formula & symmetry & system & theory & remark & result \\
\hline
GaN & - & Li–Sc complex (Li$_{i}$–Sc$_{Ga}$), charge +1, atom: Li with 3 N at 1.90 to 1.94 Å and 6 Ga at 2.29 to 2.42 Å, part of the defect & PBEsol ΔSCF on r²SCAN geometries & such values missed their lab check, which had only other elements & Li 1s BE shift referenced to the lithium-on-gallium defect with charge -2 3.47 eV \\
MgO & Fm-3m & Al on Mg's site next to Li on Mg's site, charge 0, atom: Li with 6 O at 2.13 to 2.18 Å, part of the defect & HSE06 ΔSCF on r²SCAN geometries & such values missed their lab check, which had only other elements & Li 1s BE shift referenced to the lithium-on-magnesium defect with charge -1 0.38 eV \\